Within mBJ, ordered ZnS₀.₅Se₀.₅ in R3m, #160 is found to have a computed E_gap of 3.03 eV.
Within DFT (PBE), ordered Sn₀.₅Si₁.₅GeC in Cm, #8 ((001)-plane biaxial strain: -0.5%) is found to have an average volume per atom of 16.8 Å3/atom.
wurtzite aluminum phosphide was studied in PW91, where its average volume per atom equals 21.2 Å3/atom.
Within DFT (PBE), the Sr-Mn-Pb compound SrMn₃Pb₆ in Cmcm, #63 is found to have a net magnetization of 0.96 μB per atom.
ordered Sc₀.₅In₀.₅N in R-3m, #166 ((0001)-plane biaxial strain: +3.6%) was studied in DFT (PBEsol), where its elastic strain energy equals 38.43 meV per atom and its ⟨σ_∥⟩ (tension positive) equals 13.77 GPa.
Within DFT-LDA, C3 Hf1 Si2 in P3m1, #156 (remark: doubtful: it includes the strain energy of another functional's geometry) is found to have an E_f of -0.12 eV per atom.
Within DFT (PBEsol), Fe3Co in Cmmm (+1.6% uniaxial strain along [100]) is found to have an average volume per atom of 11.0 Å3/atom.
Within DFT (PBEsol), Ag₂GeO₃ (silver metagermanate) in Cmc2₁, #36 is found to have a crystal density of 6.647 g/cm³, an average nearest-neighbor distance of 1.925 Å, a length of lattice vector a of 9.669 Å, a unit-cell parameter b of 6.735 Å, a cell length c of 5.161 Å and an average nearest-neighbor distance at the 4-coordinate Ag site of 2.399 Å.